Calculated properties

transition-state theory on r2SCAN+rVV10 gives tricarbonyl(trimethylenemethane)ruthenium adsorbed on a full inhibitor layer of pyridine (bound by pyridine + H* → C5H6N*; 1.4 per nm²) on amorphous TiO2 with 4.1 OH/nm² (1.46 nm² periodic slab, gas held at 10 Pa) (remark: not checked against measurements; one patch of a glass that a learned potential made; the reference layer relaxed to a lower form; with estimated vibrations) a log10 of the equilibrium fractional coverage by the intact molecule, ignoring reactions (250 °C) of -7.3.